With DD-RSH-CAM, we obtain for monoclinic Co2BiAsS2 (space group P2_1, monoclinic) a calculated band-gap energy of 1.29 eV.
Calculations on triclinic C9Cl5N (space group P-1, triclinic) with DFT-r2SCAN yield a mean high-frequency relative permittivity of 3.164 and a mean long-wavelength refractive index of 1.779.
With r2SCAN+rVV10, we obtain for rhombohedral ordered CGe0.5Si0.5 (space group R3m, rhombohedral) (under an applied pressure of 2 GPa) a mean atomic volume of 11.7 Å^3/atom.
Calculations on BaSr2CaSb2O (space group I4mm) with DFT-HSE06 (remark: doubtful: it includes the strain energy of another functional's geometry) yield a heat of formation of -1.69 eV per atom.
With DFT (LDA), we obtain for tetragonal Ti2CoZn (space group P4/mmm, tetragonal) (remark: doubtful: it includes the strain energy of another functional's geometry) a heat of formation of -0.29 eV per atom.
When RuAl2 (Fddd) is measured, the density is 6.206 g/cm³ (X-ray). Calculations on RuAl2 (space group I4/mmm) with DFT-r2SCAN yield a cell parameter a of 3.122 Å, a length of lattice vector c of 8.445 Å, a volumetric mass density of 6.255 g/cm³ and a mean nearest-neighbour distance of 2.584 Å.
With EAM (force field), we obtain for tetragonal Ti5WCo4 (space group P4/mmm, tetragonal) a C44 of 90.44 GPa, a Poisson's ratio (Voigt–Reuss–Hill average) of 0.352, a longitudinal wave velocity of the polycrystalline aggregate of 5.268 km/s, a transverse sound velocity vt of the polycrystalline aggregate of 2.520 km/s and a Debye characteristic temperature from elastic data of 343.8 K.
Calculations on orthorhombic KCaClBr2 (space group Cmcm, orthorhombic) with PET-MAD-S 1.6 (machine-learned potential) yield a lowest Γ-point phonon frequency excluding acoustic modes (imaginary reported as negative) of 44.61 1/cm.
Calculations on hexagonal TlYbSe2 (space group P6_3/mmc, hexagonal) (keeping the CsYbSe2 lattice) with DFT-HSE06 yield an electron effective mass of 0.94 m0.
With BEEF-vdW, we obtain for monoclinic Hf2VTe6 (space group C2/m, monoclinic) a heat of formation of -0.60 eV per atom.
With DFT-r2SCAN, we obtain for orthorhombic TaVNi8 (space group Pmmm, orthorhombic) a heat of formation of -0.07 eV per atom.
Calculations on orthorhombic ordered Zn0.25Hg0.75S0.25Te0.75 (space group Pmm2, orthorhombic) with DFT-r2SCAN yield a heat of formation of -0.28 eV per atom.
With DFT-r2SCAN, we obtain for monoclinic Hf3Ta2Co2 (space group C2/m, monoclinic) (under an applied pressure of 4 GPa) a mean atomic volume of 17.0 Å^3/atom.
Calculations on hexagonal K2CeF6 (space group P-62m, hexagonal) with DFT-r2SCAN yield a Hill-averaged shear modulus GH of 22.64 GPa, an E_VRH of 59.17 GPa, a C11 of 79.85 GPa, a C12 of 40.23 GPa and a C13 of 24.20 GPa.
Calculations on hexagonal VNiSb (space group P6_3/mmc, hexagonal) with DFT-HSE06 yield a density of electronic states g(E) within roughly 0.4 eV on either side of the Fermi level of 0.382 states/eV per atom, a DOS spin polarization near EF of -25.48 % and a maximum local spin moment of 1.713 μ_B.
With MACE-MPA-0 (machine-learned potential), we obtain for tetragonal Hf8CoPd3 (space group P4/mmm, tetragonal) a bulk modulus K of 137 GPa.
With TASK, we obtain for orthorhombic ordered YGa2Sc0.5Al0.5N4 (space group Amm2, orthorhombic) a median energy of optical transitions of 7.504 eV.
Calculations on trigonal IrNi3Ag6Al2 (space group P3m1, trigonal) with TM (remark: doubtful: it includes the strain energy of another functional's geometry) yield a heat of formation of 0.14 eV per atom.
Calculations on orthorhombic InAlS2Se (space group Cmc2_1, orthorhombic) ((010) plane strained biaxially by +3%) with rev-vdW-DF2 yield an electron effective mass of 0.18 m0.
With GFN1-xTB (tight binding), we obtain for orthorhombic GaB3N4 (space group Imm2, orthorhombic) (remark: doubtful: it relaxed to a cell whose proportions differ from the given one's by over 8%) a mean atomic volume of 11.7 Å^3/atom.
With DFT-r2SCAN, we obtain for tetragonal BaLaS2F (space group P4/nmm, tetragonal) a hole conductivity effective mass (directional harmonic mean) of 1.718 m0.
With DFT-PBEsol, we obtain for tetragonal CaRuCuSi2 (space group I-4m2, tetragonal) a heat of formation of -0.54 eV per atom.
Calculations on InSbSe2 (space group C2/c) with MACE-MPA-0 (machine-learned potential) yield a Hill-averaged shear modulus GH of 15.99 GPa, an E_VRH of 42.99 GPa, a Poisson's ratio (Voigt–Reuss–Hill average) of 0.344, a longitudinal wave velocity of the polycrystalline aggregate of 3.428 km/s, a transverse sound velocity vt of the polycrystalline aggregate of 1.670 km/s and a Debye characteristic temperature from elastic data of 182.7 K.
With DFT-HSE06, we obtain for rhombohedral Co3Al3Si (space group R-3m, rhombohedral) a total magnetic moment per atom of 0.24 μB per atom.